Calculated properties

crystal	space group	case	method	remark	result
CuAl2AsSe2	I-4m2	-	r²SCAN	-	u_rms of Cu along c at 298 K 0.132 Å; root-mean-square displacement of copper perpendicular to the c axis at 298 K 0.128 Å; u_rms of Al along c at 298 K 0.095 Å; root-mean-square displacement of aluminum perpendicular to the c axis at 298 K 0.093 Å; u_rms of As along c at 298 K 0.089 Å; root-mean-square displacement of arsenic perpendicular to the c axis at 298 K 0.086 Å
RuLa3I3	P2_1/m, no. 11	n-type conduction	r²SCAN+SOC	The undoped crystal's own electrons and holes change the coefficient by 10 μV/K or more up to 10²⁰ per cm³ at 300 K, up to 10²¹ at 600 K and up to 10²¹ at 900 K, and the second set's often at heavier doping and lower temperature too. Those values, of which some even have their sign reversed, hang on the overlap, and on giving electrons and holes the same relaxation time. r2SCAN can close a real gap. HSE06 gives these bands a gap of 0.14 eV	300 K Seebeck coefficient when doped to 1e+18 carriers per cubic centimeter 6 μV K⁻¹; 300 K Seebeck coefficient when doped to 1e+19 carriers per cubic centimeter -4 μV K⁻¹; 300 K Seebeck coefficient when doped to 1e+20 carriers per cubic centimeter -70 μV K⁻¹; 300 K Seebeck coefficient when doped to 1e+21 carriers per cubic centimeter -25 μV K⁻¹
MgNi2O5	Cmcm, no. 63	-	r²SCAN+U	has imaginary modes; without LO-TO splitting	highest optical phonon frequency at Γ 1125 cm^-1
Cu5Bi2B4O14	P-1, no. 2	-	r²SCAN and HSE06	-	clamped-ion dielectric permittivity ε(∞) 3.74; ε_ionic 6.22; refractive index 1.93; Δn 0.176; reflectivity below the band gap 0.101; electronic polarizability 34.0 Å³ per formula unit
RhTe6Br3	R-3c, no. 167	-	r²SCAN+rVV10	-	constant-volume specific heat capacity at 298 K 0.218 J g⁻¹ K⁻¹
Sn2Ba3	P4_32_12, no. 96	at 300 K	r²SCAN	-	frequency ω at which the normalized cumulative κL reaches 50% 26 cm^-1; frequency ω at which the normalized cumulative κL reaches 90% 65 cm^-1
RhAsS	P2_13, no. 198	at 600 K	r²SCAN	-	cubic-to-harmonic force ratio in percent at classical thermal displacements 16; four-phonon scattering as a percentage of all scattering of heat-carrying phonons 4; percentage contribution of tunneling to thermal conductivity 1
Ta2Ca2O7	C2/m, no. 12	n-type conduction	r²SCAN+SOC	-	300 K Seebeck coefficient when doped to 1e+18 carriers per cubic centimeter -752 μV K⁻¹; 300 K Seebeck coefficient when doped to 1e+19 carriers per cubic centimeter -554 μV K⁻¹; 300 K Seebeck coefficient when doped to 1e+20 carriers per cubic centimeter -356 μV K⁻¹; 300 K Seebeck coefficient when doped to 1e+21 carriers per cubic centimeter -156 μV K⁻¹
CoSF	P2/m, no. 10	at 300 K	r²SCAN	-	median phonon MFP for thermal transport 17 nm; median heat-carrier speed 3.2 km/s; median relaxation time of heat-carrying phonons 5.8 ps
VKOF3	Pnma, no. 62	at 300 K	r²SCAN+U	-	median group velocity vg of the heat carriers in the direction of maximum thermal conductivity 2.3 km/s; median heat-carrier lifetime in the most thermally conductive direction 1.5 ps
Ho(CH3ON)2(HCO2)3	C2, no. 5	-	r²SCAN	-	N-projected mean phonon frequency 643 cm^-1; H-projected mean phonon frequency 1668 cm^-1; Ho-projected mean phonon frequency 132 cm^-1; C-projected mean phonon frequency 910 cm^-1; O-projected mean phonon frequency 475 cm^-1
Sr2ZnMoO6	Fm-3m	electrons	HSE06+SOC	-	300 K Seebeck coefficient when doped to 1e+18 carriers per cubic centimeter -674 μV K⁻¹; 300 K Seebeck coefficient when doped to 1e+19 carriers per cubic centimeter -476 μV K⁻¹; 300 K Seebeck coefficient when doped to 1e+20 carriers per cubic centimeter -282 μV K⁻¹; 300 K Seebeck coefficient when doped to 1e+21 carriers per cubic centimeter -114 μV K⁻¹